{"formula": "(112̄0)-oriented CoNiCu surface", "sg": "P3m1", "case": "5.0 Å film", "xc": "DFT (PBE)", "mean nearest-neighbor separation [Å]": 2.399, "slab thickness between the outermost nuclei [Å]": 3.735, "shortest nearest-neighbor distance [Å]": 2.358}
{"formula": "Sn₂PtS₃Se₃", "sg": "Cm", "case": "atomically thin sheet, 1 layer", "xc": "r2SCAN+rVV10", "mean nearest-neighbor separation [Å]": 2.517, "separation of the outermost nuclei along the surface normal [Å]": 3.204, "unit cell dimension a [Å]": 3.690, "lattice parameter b [Å]": 19.05}
{"formula": "2H-WTe2", "sg": "P63/mmc", "case": "sheet, 3 layers", "xc": "rev-vdW-DF2", "mean nearest-neighbor separation [Å]": 2.742, "separation of the outermost nuclei along the surface normal [Å]": 17.79, "mean interlayer spacing ⟨d⟩ [Å]": 7.070}
{"formula": "Zn2NCl", "sg": "R3m", "case": "sheet, 2 layers", "xc": "PBE+D3(BJ)", "mean nearest-neighbor separation [Å]": 2.052, "separation of the outermost nuclei along the surface normal [Å]": 9.983, "mean interlayer spacing ⟨d⟩ [Å]": 6.491}
{"formula": "PtAu", "sg": "R-3m", "case": "(10-10) surface, 4.1 Å film", "xc": "DFT (PBEsol)", "mean nearest-neighbor separation [Å]": 2.688, "slab thickness between the outermost nuclei [Å]": 2.670, "shortest nearest-neighbor distance [Å]": 2.632}
{"formula": "niobium arsenide (NbAs)", "sg": "I4₁md", "case": "(100) slab, 5.2 Å film", "xc": "DFT (PBE)", "mean nearest-neighbor separation [Å]": 2.566, "slab thickness between the outermost nuclei [Å]": 3.686, "shortest nearest-neighbor distance [Å]": 2.478}
{"formula": "Al8Te4SeS3", "case": "sheet", "xc": "DFT (r2SCAN)", "mean nearest-neighbor separation [Å]": 2.499, "separation of the outermost nuclei along the surface normal [Å]": 5.016, "unit cell dimension a [Å]": 7.718, "average distance between Se and its 3 nearest neighbours [Å]": 2.511, "average distance between S and its 3 nearest neighbours [Å]": 2.394}
{"formula": "(112̄0)-oriented MnZnTe₂ surface", "sg": "R3m", "case": "6.5 Å film", "xc": "DFT (PBEsol)", "remark": "not the ground state", "mean nearest-neighbor separation [Å]": 2.610, "slab thickness between the outermost nuclei [Å]": 4.758, "shortest nearest-neighbor distance [Å]": 2.573}
{"formula": "titanium orthosilicate (TiSiO₄)", "sg": "Cmmm", "case": "(010) slab, 9.4 Å film", "xc": "DFT-LDA", "mean nearest-neighbor separation [Å]": 1.804, "slab thickness between the outermost nuclei [Å]": 8.555, "shortest nearest-neighbor distance [Å]": 1.698}
{"formula": "(101)-oriented C11b tungsten disilicide surface", "case": "5.9 Å film", "xc": "DFT (PBEsol)", "mean nearest-neighbor separation [Å]": 2.539, "slab thickness between the outermost nuclei [Å]": 4.701, "shortest nearest-neighbor distance [Å]": 2.532}
{"formula": "(100)-oriented rutile molybdenum dioxide surface", "sg": "P4₂/mnm", "case": "7.0 Å film", "xc": "DFT (PBE)", "mean nearest-neighbor separation [Å]": 1.944, "slab thickness between the outermost nuclei [Å]": 6.653, "shortest nearest-neighbor distance [Å]": 1.919}
{"formula": "(010)-oriented ZrTi₂N₃ surface", "sg": "Immm", "case": "6.5 Å film", "xc": "DFT (PBEsol)", "mean nearest-neighbor separation [Å]": 2.088, "slab thickness between the outermost nuclei [Å]": 4.496, "shortest nearest-neighbor distance [Å]": 2.007}